Within vdW-DF2, a sheet of Nb2WMo2S10 [Cm] (2 layers) is found to have a density of states within about 0.2 eV of the Fermi level of 0.376 states/eV per atom.
The (110) face of MgAg2TeSe4 [Imma, no. 74] (8.3-Å-thick slab) was studied in HSE06, where its density of states within about 0.2 eV of the Fermi level equals 0.137 states/eV per atom.
The (010) surface of SrLa5Au6 [Cmmm] (7.9 Å film) was studied in SG4, where its density of states within about 0.2 eV of the Fermi level equals 0.950 states/eV per atom.
Within r2SCAN+D3(BJ)-ATM, the (100) face of NbRh2Zn intermetallic [I4/mmm, no. 139] (8.1-Å-thick slab) is found to have a density of states within about 0.2 eV of the Fermi level of 0.783 states/eV per atom.
Within r2SCAN, Ni3CuAl2 intermetallic [Cmmm, no. 65] is found to have a density of states within about 0.2 eV of the Fermi level of 0.432 states/eV per atom.
Within HSE06, the (11-20) face of hafnium zirconium vanadium nitride (Hf2ZrVN4) [R3m, no. 160] (6.3-Å-thick slab) is found to have a density of states within about 0.2 eV of the Fermi level of 0.264 states/eV per atom.
The (11-20) face of Zr4InC2S [P-6m2, no. 187] (5.0-Å-thick slab) was studied in WC, where its density of states within about 0.2 eV of the Fermi level equals 0.681 states/eV per atom.
The (10-11) face of Mg4Zn3 intermetallic [P63/m, no. 176] (7.7-Å-thick slab) was studied in MVS, where its density of states within about 0.2 eV of the Fermi level equals 0.272 states/eV per atom.
The (110) face of YPd2Sn intermetallic [Fm-3m, no. 225] (7.1-Å-thick slab) was studied in r2SCAN, where its density of states within about 0.2 eV of the Fermi level equals 0.381 states/eV per atom.
zinc vanadium oxide (Zn2VO4) [C2/m, no. 12] was studied in optB88-vdW, where its density of states within about 0.2 eV of the Fermi level equals 0.376 states/eV per atom, its spin polarisation near the Fermi level equals 100 % and its largest spin moment on one atom equals 0.981 μB.
The (100) surface of Ca2Ag [I4/mmm] (9.2 Å film) was studied in HSE06 (remark: doubtful), where its density of states within about 0.2 eV of the Fermi level equals 0.702 states/eV per atom.
Within PBEsol, the (100) face of CoPtPdNi intermetallic [I-4m2, no. 119] (3.8-Å-thick slab) is found to have a density of states within about 0.2 eV of the Fermi level of 1.557 states/eV per atom, a spin polarisation near the Fermi level of -72.03 % and a largest spin moment on one atom of 2.056 μB.
Within r2SCAN+rVV10, the (100) surface of MnFe2Ni3 [C2/m] (7.4 Å film) is found to have a density of states within about 0.2 eV of the Fermi level of 0.803 states/eV per atom, a spin polarisation near the Fermi level of -56.76 % and a largest spin moment on one atom of 3.713 μB.
A two-dimensional structure of tantalum tin platinum sulfide (TaSnPtS6) [Cm, no. 8] (1 layer thick) was studied in LDA, where its density of states within about 0.2 eV of the Fermi level equals 0.384 states/eV per atom.
Within PBEsol, a (100) film of FeIr2Rh (about 8 Å thick ({110} on the underlying tetragonal axes), with Co for the outermost Fe) is found to have a density of states within about 0.2 eV of the Fermi level of 1.420 states/eV per atom, a spin polarisation near the Fermi level of -11.03 % and a largest spin moment on one atom of 2.511 μB.
The (101) face of cobalt silicide (Co5Si) [P4/mmm, no. 123] (9.9-Å-thick slab) was studied in mBEEF, where its density of states within about 0.2 eV of the Fermi level equals 0.723 states/eV per atom, its spin polarisation near the Fermi level equals -49.02 % and its largest spin moment on one atom equals 2.018 μB.
Within r2SCAN, titanium manganese sulfide (TiMnS4) [P2/m, no. 10] is found to have a density of states within about 0.2 eV of the Fermi level of 0.077 states/eV per atom, a spin polarisation near the Fermi level of 58.04 % and a largest spin moment on one atom of 3.050 μB.
Within LDA, the (11-20) face of barium silver silicide (BaAgSi) [P63/mmc, no. 194] (10.9-Å-thick slab) is found to have a density of states within about 0.2 eV of the Fermi level of 0.864 states/eV per atom.
The (110) surface of Pd5Cu4 [I4/mmm] (5.7 Å film) was studied in PBEsol, where its density of states within about 0.2 eV of the Fermi level equals 0.915 states/eV per atom.
IrNi intermetallic [I41/amd, no. 141] was studied in r2SCAN, where its density of states within about 0.2 eV of the Fermi level equals 1.068 states/eV per atom and its mean Fermi velocity equals 3.522 10⁵ m/s.
Within optPBE-vdW, the (110) surface of Ti3FeN [Cmcm] (8.6 Å film) is found to have a density of states within about 0.2 eV of the Fermi level of 0.826 states/eV per atom.
The (11-20) surface of CaLaPt4In2 [P-6m2] (4.6 Å film) was studied in PBEsol, where its density of states within about 0.2 eV of the Fermi level equals 0.526 states/eV per atom.
The (110) face of MgTi2Nb intermetallic [P4/mmm, no. 123] (9.3-Å-thick slab) was studied in PBEsol, where its density of states within about 0.2 eV of the Fermi level equals 1.377 states/eV per atom.
Within HSE06, the (100) surface of NbSe4 [P4/mcc] (11.8 Å film) is found to have a density of states within about 0.2 eV of the Fermi level of 0.327 states/eV per atom.